Calculated properties

Within HSE06//r²SCAN+rVV10, the removal of one surface atom as GeF(g) on Ge(111) with a full top-site H termination (one H per top Ge atom) after adsorbing 0.8 HF per nm² (A = 1.25 nm² per surface cell) (remark: not checked against measurements; a rebuilt layer, which a real surface needn't reach; an upper bound) is found to have a removal energy of the most easily removed site found, with surface species providing any ligands of 5.02 eV.